Al₂In₃P₃As₂ in Imm2, #44 | HSE06 | softest optical mode frequency at q = 0 (negative if unstable) 50.26 cm⁻¹